## Ni2Si [Pnma], Sc on Ni's site, the lowest of the inequivalent sites, rich limits set by the pure elements or spontaneous vacancies, ignoring other compounds
r2SCAN meta-GGA results
remark: not checked against measurements
solution energy of Sc under Ni-rich conditions, relative to bulk Sc: 0.50 eV
solution energy of Sc under Si-rich conditions, relative to bulk Sc: -0.29 eV

## orthorhombic (oIII, Pca2_1) Hf₀.₅Zr₀.₅O₂ with 1.56% of its oxygen sites left vacant without charge compensation, (111) film at +2% biaxial strain, one quasi-random Hf16Zr16O63 cell, uniform polarization reversal with the polar and spacer layers swapping roles
DFT (PBEsol) results
remark: the same calculation in r2SCAN+rVV10 missed its lab check; another path to the same state is lower; real films switch at far lower fields
intrinsic coercive field from the maximum slope of the switching path, forward: 14.3 MV/cm
intrinsic coercive field from the maximum slope of the switching path, backward: 15.9 MV/cm